r2SCAN+rVV10 run on ZrGeTe4 (space group #36) finished: average surface energy of the equilibrium crystal shape = 0.354 J/m2